Calculated properties

crystal & method & remark & reaction threshold energy from thermochemistry at 0 K [eV] \\
\hline
PBr + F⁺ + 2e⁻ channel in the electron ionization of gas-phase PFBr & r2SCAN-D4//ωB97X-D3(BJ) & not checked against measurements & 22.31 \\